Formula, Case, Functional, Remark, Result
amorphous Ga-Zn oxide (Ga:Zn = 1:2), "O atom (bonded to 2 Ga and 1 Zn; to 2 Ga and 2 Zn without the defect; 3.07 Å from the defect) at an O vacancy (charge 0; the missing O was bonded to 4 Zn; nearest metals Zn at 1.4 Å, Zn at 1.4 Å, Zn at 1.7 Å, Zn at 3.1 Å and Zn at 3.4 Å)", r2SCAN, not checked against measurements; a learned potential made the glass; with the core hole its sign may differ, initial-state O 1s core-level binding energy shift relative to the O average in the defect-free film -0.35 eV; initial-state ΔBE(O 1s) vs. the same atom without the defect -0.37 eV
"(100)-oriented germanium (2×1 surface, 1 OH + 1 H on each dimer, all OH on one side of the dimer row)", "etch step (*Ge)2(*GeH)Ge(OH) + HF(g) + H2O(g) → (*Ge)(*GeH)GeF(OH) + *GeH + H2O(g) (HF breaking the Ge-Ge back bond, with H2O as the proton's relay), at the Ge coordinated before reaction to one O (1.80 Å) and three Ge (2.44, 2.45, 2.52 Å), the 2.44 Å bond breaking, 1.28 nm² cell", r2SCAN+rVV10, "its k-points omit Γ, so the gap may be too wide", "vacuum-aligned lowest unoccupied level of the product slab, free of gaseous products -4.01 eV"
(101) face of α-cristobalite (SiO2) bearing 4.9 single silanols (≡Si–OH) per square nanometre, "reaction O-SiH2(NHtBu)* + MeOH → O-SiH2(OMe)* + tBuNH2 (co-reactant's ligand exchange; following O-H* + SiH2(NHtBu)2 → O-SiH2(NHtBu)* + tBuNH2; the grafted Si is bonded to one O of the surface), calculated in a cell of 1.63 square nanometers", HSE06-D3(BJ)//r2SCAN+rVV10 with a CCSD(T) cluster correction, r2SCAN+rVV10 missed its lab check on barriers; a higher saddle may lie on the way; the saddle covers only part of the step, "energy barrier relative to the adsorbed reactants 0.77 eV; transition-state energy relative to the separated reactants -0.05 eV; overall barrier height including desorption, max(Ej − Ei) over all states i and later states j 0.77 eV"
"amorphous multicomponent oxide with In, Ga and Zn cations in a mole ratio of 2:1:1", "O atom (neighbours Ga at 1.82 Å (which has 4 O), In at 2.13 Å (5 O), Zn at 2.21 Å (5 O), In at 2.45 Å (6 O)), defect-free, melt-quenched sample 5, broadened by 1 eV, energy scale aligned to the experimental peak of ZnO", r2SCAN with half a core hole, not checked against measurements; a learned potential made the glass, "O K-edge XANES peak height (absolute cross section, peak 1 of 3) 0.82 Mb; O K-edge absorption cross section at the 2nd of 3 peaks 0.93 Mb; oxygen K-edge X-ray absorption cross section at peak 3 of 3 1.01 Mb"